Calculated properties

* CH$_{3}$CH$_{2}$NHCH$_{3}$(a) → CH$_{3}$CHNHCH$_{3}$(a) + H(a) on CoSi$_{2}$(110)-Co/Si: rev-vdW-DF2 C–H distance in the transition state, breaking bond 1.50 angstrom, magnitude of the imaginary frequency at the transition state in the rigid-slab approximation 821 1/cm, transition-state net Bader charge of the adsorbate -0.22 e, zero-point vibrational energy correction to the forward reaction barrier -0.17 eV
* the reaction CH3CH(CH3)OH* → CH3CH(CH2)OH* + H* on Rh(111) precovered with 1.9 (MeCp) per nm², 1.57 nm² cell: rev-vdW-DF2 C–H distance in the transition state, breaking bond 1.52 angstrom, magnitude of the imaginary frequency at the transition state in the rigid-slab approximation 961 1/cm, transition-state net Bader charge of the adsorbate -0.09 e, zero-point vibrational energy correction to the forward reaction barrier -0.17 eV